DFT results

Crystal; Space group; Theory; Remark; Calculated DD-RSH-CAM minimum direct gap minus fundamental gap [eV]
K3HS; P21/m; DD-RSH-CAM; -; 0.02
lithium tetrahydroberyllate (Li2BeH4); R-3, rhombohedral; DD-RSH-CAM; -; 0.00
LiBaYSe3; P21/m, monoclinic; DD-RSH-CAM with spin-orbit coupling; -; 0.00
Ba3Tm2S6; R-3c, rhombohedral; DD-RSH-CAM; 4f levels left out; 0.09
Li4NF; P4/nbm; DD-RSH-CAM; -; 0.21
NaAlS2; Pna21; DD-RSH-CAM; -; 0.15
high-pressure Ama2 lithium borohydride; -; DD-RSH-CAM; -; 0.86
B2 cesium auride; -; DD-RSH-CAM with spin-orbit coupling; -; 0.27
Hg2Cd3S4Cl2; Cm, monoclinic; DD-RSH-CAM with spin-orbit coupling; -; 0.02
NaReO4; I41/a; DD-RSH-CAM with spin-orbit coupling; -; 0.00
GeNCl; Pca21, orthorhombic; DD-RSH-CAM with spin-orbit coupling; -; 0.01
Na4HgP2; R-3m, rhombohedral; DD-RSH-CAM with spin-orbit coupling; -; 0.22
HZO (HfZrO4); I-4m2, tetragonal; DD-RSH-CAM with spin-orbit coupling; -; 0.23
CsAlSiS4; I-4, tetragonal; DD-RSH-CAM with spin-orbit coupling; -; 0.03
CaMg9O10; Pmmm, orthorhombic; DD-RSH-CAM; -; 0.00
Li2BaGeSe4; I-42m, tetragonal; DD-RSH-CAM with spin-orbit coupling; -; 0.00
MgB2Se4; I-4, tetragonal; DD-RSH-CAM with spin-orbit coupling; -; 0.00
NaAlTe2; I-42d; DD-RSH-CAM with spin-orbit coupling; -; 0.00
RbNaCdTe2; I-4m2, tetragonal; DD-RSH-CAM with spin-orbit coupling; -; 0.00
(NH4)2S4; C2, monoclinic; DD-RSH-CAM; -; 0.02
zinc blende ZnS; F-43m, cubic; DD-RSH-CAM with spin-orbit coupling; -; 0.00
cubic CsPbBr3; Pm-3m; DD-RSH-CAM with spin-orbit coupling; -; 0.00
Tl2BaTe2; R-3m; DD-RSH-CAM with spin-orbit coupling; -; 0.05
RaBaSiS4; Pnma, orthorhombic; DD-RSH-CAM with spin-orbit coupling; -; 0.02
inverse spinel magnesium indium sulfide; Imma, orthorhombic; DD-RSH-CAM with spin-orbit coupling; -; 0.00
BiTeF; P63mc; DD-RSH-CAM with spin-orbit coupling; -; 0.29
thallium lead iodide (TlPbI3); Cmcm, orthorhombic; DD-RSH-CAM with spin-orbit coupling; -; 0.00
(NH4)2(I2)I2; C2/m, monoclinic; DD-RSH-CAM with spin-orbit coupling; -; 0.03
NaBeP; P-6m2; DD-RSH-CAM; -; 1.16
RbInSe2; I4/mcm; DD-RSH-CAM with spin-orbit coupling; -; 0.00
Na5GaGe2; P21/m; DD-RSH-CAM with spin-orbit coupling; -; 0.60
HgPdS2; C2/m, monoclinic; DD-RSH-CAM with spin-orbit coupling; -; 0.52